DFT results

1. SiO2/Si(001) (model 2), Si atom (bonded to 3 O at 1.62 to 1.64 Å and 1 Si at 2.43 Å; 1.3 Å from the defect's centre; 2.9 Å into the amorphous SiO2 from the interface) at an O vacancy (charge 0; 3.9 Å into the amorphous SiO2 from the interface) in a stack: r²SCAN ΔSCF on HSE06 geometries (remark: atoms' shifts narrowly missed their lab check; one small model of the interface; the frozen core made Si's shifts 12% too large in test molecules) core-level Si 2p binding-energy shift (relative to the same atom without the defect) -0.55 eV
2. diamond cubic Si (Fd-3m, cubic), Se_{Si}-Se_{Si}, charge +2, atom: Si with 3 Si at 2.32 to 2.36 Å and 1 Se at 2.39 Å, 2.4 Å from the defect: HSE06 ΔSCF on r²SCAN geometries (remark: such values missed their lab check; one k-point can split like atoms by about 0.3 eV; the frozen core may make Si's shifts 10 to 20% too large) core-level Si 2p binding-energy shift (relative to the perfect crystal) 1.32 eV
3. SiO2/4H-SiC structure with polar interfaces, Si atom (bonded to 1 H at 1.46 Å and 3 C at 1.88 to 1.90 Å; 0.8 Å into the 4H-SiC from the interface at the Si face (0001) of 4H-SiC) in a stack: r²SCAN ΔSCF on HSE06 geometries (remark: atoms' shifts narrowly missed their lab check; one small model of the interface; the frozen core made Si's shifts 12% too large in test molecules) core-level Si 2p binding-energy shift (relative to the mean line inside the 4H-SiC) -0.24 eV